Calculated properties

## monoclinic HfO2 in P21/c, Ti on Hf's site next to interstitial H, net spin 1 μB at charge 0 and 0 μB at charge -1, in a metastable form at charge 0
hybrid DFT (HSE06) results
remark: one charge is never the lowest (negative U)
mass-weighted displacement ΔQ between the charge states (0/-1): 4.81 amu^½ Å
largest displacement of an atom between the charge states (0/-1): 1.10 Å

## α-cristobalite SiO2(101) with 4.9 single silanols per nm², band of the O-H stretch of weakly hydrogen-bonded OH bonded to Si (2 modes per cell) at the reacting site before the step O-HfCl3* + MeNH2 → O-HfCl2(NHMe)* + HCl (earlier: HfCl4 binds at O-H and loses Cl as HCl), 1.6 nm² cell
r²SCAN+rVV10 results
remark: not checked against measurements
infrared intensity (per cell, field normal to the surface): 82 km/mol

## Cl/Ge(001)-(2×1), reaction AsH3(g) + Cl* → AsH2* + HCl(g) (exchange with a surface group; the two bonds swap partners) at a surface Ge atom, periodic surface cell, 2.56 nm²
r²SCAN+rVV10 results
remark: not checked against measurements; a higher saddle may lie on the way; the saddle covers only a later part of the step; the saddle covers only part of the step
reverse barrier (from the adsorbed products): 0.64 eV

## W in Im-3m, cubic, ordered alloy with La substituting for 1 of 16 W atoms, uncharged W15La ordered cell, symmetry Pm-3m, pulled along [100] under uniaxial stress
DFT (r2SCAN) results
true tensile stress (at 1% tensile strain): 3.86 GPa
true tensile stress (at 2.5% tensile strain): 9.03 GPa
true tensile stress (at 5% tensile strain): 16.2 GPa
true tensile stress (at 7.5% tensile strain): 21.8 GPa
true tensile stress (at 10% tensile strain): 25.1 GPa
true tensile stress (at 12.5% tensile strain): 25.2 GPa